DFT results

1. 4H-SiC [P63mc], F on C's site next to Sc on Si's site, 4H polytype, charge -1, spin 1/2, on the hexagonal site of Si and the quasi-cubic site of C, about Cs symmetry, nucleus: F with 1 Si at 1.61 Å and 1 Sc at 2.02 Å, part of the defect, 2.02 Å from the atom with the most spin: HSE06 hybrid DFT (remark: in a test radical the isotropic part was over 25% off the all-electron value) principal fluorine-19 hyperfine coupling closest to zero 4.69 MHz, ¹⁹F principal hyperfine coupling constant (intermediate in magnitude) -12.4 MHz, largest-magnitude principal value of the ¹⁹F hyperfine tensor 155 MHz, core-polarization contribution to the isotropic ¹⁹F hyperfine constant -38.8 MHz